{"compound": "Sc17Ti4Ta4C21", "space_group": "P-1", "system": "(101) surface", "method": "r²SCAN", "E_vac − EF [eV]": 2.91}